| crystal | space group | system | theory | remark | result |
|---|---|---|---|---|---|
| a-SiO2 | - | reaction Si-O + H2S → Si-SH + H-O of one molecule with one Si-O bond, mean from a sample of 3 typical bonds | PBE0-D3(BJ) on r²SCAN+rVV10 geometries | the same calculation in r2SCAN+rVV10 missed its lab check on reaction energies; a learned potential made the glass | ΔE_rxn (vs. free molecule + empty glass, negative = favourable) 1.39 eV |
| wurtzite AlN with Y on 33.3% of the cation sites | - | (0001) film at -3% biaxial strain, one quasi-random Al32Y16N48 cell, single domain | DFT (PBEsol) | the same calculation in r2SCAN+rVV10 missed its lab check | piezoelectric charge constant d33,f of a clamped film, perpendicular to the film plane 5.36 pm/V |
| HfZrO4 | Pc | La on Hf's site, polar orthorhombic phase, Hf and Zr in alternate (001) planes, charge 0, spin 1/2, about C1 symmetry, nucleus: O with 2 Hf at 2.13 to 2.20 Å, 1 Zr at 2.27 Å and 1 O at 2.28 Å, with the most spin | DD-PBE0 on HSE06 geometries | a lower, rearranged state exists; the defect's images may have set the spin's place | ¹⁷O isotropic hyperfine coupling constant -52.9 MHz; b(¹⁷O) in A∥ = a + 2b -87.2 MHz; oxygen-17 quadrupole coupling constant (QCC) -8.37 MHz; atomic spin population (Voronoi partitioning) 0.548 electrons |
| near-interfacial V_O defect with one H atom added, a-Al2O3 on a-In3GaZn2O8 | - | 0.4 angstroms inside the In3GaZn2O8 (amorphous) from interface 1 | r2SCAN meta-GGA | one site in one model; the passivant doesn't stay bonded at the defect; its depth differs with its charge; this method missed its lab check | O–H interatomic distance, q = +3 0.965 Å; harmonic O-H stretch wavenumber, charge state +3 3767 1/cm; anharmonic O-H stretch wavenumber, charge state +3 3592 1/cm; harmonic vibrational frequency of the O-D stretch, charge +3 2743 1/cm; anharmonic O-D LVM wavenumber, q = +3 2649 1/cm |
| amorphous Al2O3 with 7.2 OH per nm² | - | reaction [C4H12NSi]* + Mo(CO)6 → [C4H12NSi]Mo(CO)5* + CO at a full inhibitor layer of bis(dimethylamino)dimethylsilane (bound by SiMe2(NMe2)2 + H* → SiC4H12N* + C2H7N; 1.8 per nm²), less one molecule per cell,, 1.11 nm² cell, gas at 10 Pa | transition-state theory on optB88-vdW//r²SCAN+rVV10 | not checked against measurements; one patch of a glass that a learned potential made; the slab has a lower form; with estimated vibrations | lg(k/s⁻¹) for the reaction starting from the adsorbed state, 250 °C -3.1 |
| NiSi | Pnma, #62 | He bound to the Si vacancy | r²SCAN+rVV10 on rescaled r²SCAN geometries | not checked against measurements | log₁₀ cv for 50% He trapping at 100 °C (cv in vacancies per host atom) -35.3; log₁₀ cv for 50% He trapping at 400 °C (cv in vacancies per host atom) -20.0; log₁₀ cv for 50% He trapping at 800 °C (cv in vacancies per host atom) -12.9 |
| unsupported (100) nanosheet comprising 4 cationic layers of orthorhombic Pca21-ZrO2 | - | polar axis: c, in-plane lattice: relaxed, reference area: as cut, adsorbates: none | r²SCAN+rVV10 | not checked against measurements | lower principal in-plane strain from the bulk's lattice (positive if tensile) -2.24 %; higher principal in-plane strain from the bulk's lattice (positive if tensile) 2.94 %; energy gained by relaxing the in-plane lattice 21.0 meV per cation |
| aqueous reaction H2O + H14Si9 (SMILES [SiH2]1[SiH]2[SiH2][SiH]3[SiH2][SiH]1[SiH2][SiH]3[SiH2]2) → H14OSi9 (SMILES O[Si]12[SiH2][SiH]3[SiH2][SiH]([SiH2][SiH]1[SiH2]3)[SiH2]2) + H2 | - | in pure water, 1 M undissociated molecules, continuum solvation only | r²SCAN-D4/SMD//B3LYP-D4 | checked against only a few measurements | reaction Gibbs energy ΔrG at 25 °C -42.4 kJ mol⁻¹ |
| metal-ferroelectric-metal stack of (001)-oriented P4mm BaTiO3 and Fe(001) electrodes at zero bias | - | 17 cation planes thick, ending in TiO2, bcc Fe strained to fit the film, abrupt single-domain model, at the interface that the polarization points away from | r²SCAN+rVV10 | not checked against measurements | areal density of contacts between oxygen in the film and iron in the electrode 12.7 per nm²; closest O(film)···Fe(electrode) contact 1.94 Å; average contact length d_avg from oxygen in the film to iron in the electrode 1.94 Å; areal density of contacts between titanium in the film and iron in the electrode 31.8 per nm²; closest Ti(film)···Fe(electrode) contact 2.88 Å; average contact length d_avg from titanium in the film to iron in the electrode 3.00 Å |
| ZrNi2Si2 | I4/mmm, #139 | - | r2SCAN meta-GGA | not checked against measurements | Zr s-orbital share of the PDOS at EF 1 %; Zr d contribution to the projected density of states at the Fermi level 31 %; Si s-orbital share of the PDOS at EF 2 %; Si p-orbital share of the PDOS at EF 15 %; Si d contribution to the projected density of states at the Fermi level 1 %; Ni s-orbital share of the PDOS at EF 1 % |
| amorphous indium gallium zinc oxide with an atomic ratio of In:Ga:Zn = 3:2:1 | - | O atom (bonded to 3 In and 1 Zn; 2.99 Å from the defect) at an O vacancy (charge +2; the missing O was bonded to 2 In and 1 Ga; nearest metals In at 2.2 Å, Ga at 2.3 Å, In at 2.6 Å, In at 3.0 Å and Ga at 3.4 Å) | r2SCAN meta-GGA | such values missed their lab check; a learned potential made the glass | ¹⁷O quadrupole coupling C_Q (eQV_zz/h) 2.91 MHz; electric field gradient asymmetry parameter 0.15 |
| first intermediate in the aqueous cleavage of the Si-O bond of Si(OH)3-OHf(OH)3 (a cluster model of a silicate of Hf) by HF with H3O⁺ | - | 3 further explicit waters, etchant at 1 mol/L, its parts already together, associative path; at this point: adduct | ωB97M-V/SMD//B3LYP-D4 | - | Si-O Wiberg bond order (bond to the leaving group) 0.69; central Si atomic charge (IAO) 1.90 e; intrinsic atomic orbital (IAO) charge of the departing oxygen -0.90 e; new-bond Si–F Wiberg index 0.43 |
| IrCl2 on the Al/Ir-terminated (110) surface of IrAl | - | - | RPBE//rev-vdW-DF2 | the same calculation in rev-vdW-DF2 missed its lab check | formation energy relative to Ir(s), HCl(g) and H2(g) -0.20 eV |
| CH2NCH2 on Cu(111) | - | - | RPBE//rev-vdW-DF2 | the same calculation in rev-vdW-DF2 missed its lab check | E_form (ref. CH4(g), NH3(g), H2(g)) 4.29 eV |
| single Pd atom on freestanding pristine hexagonal bilayer SiO2 | - | - | rev-vdW-DF2 on r²SCAN+rVV10 geometries | the same calculation in r2SCAN+rVV10 missed its lab check | binding energy at the global-minimum site with respect to the free atom, positive if bound 0.87 eV |
| unsupported (011) nanosheet comprising 8 cationic layers of orthorhombic Pca21-HfO2 | - | polar axis: c, adsorbates: none, face labels: as-cut polarization | r²SCAN+rVV10 | not checked against measurements; the film left that phase as it relaxed, and what it became depends on the search | surface excess energy per unit area relative to the parent crystal, averaged over both sides 1.796 J/m²; excess energy over the monoclinic bulk crystal (space group P21/c) 565.3 meV per cation; vacuum level difference between the polar faces (positive minus negative) 0.00 eV |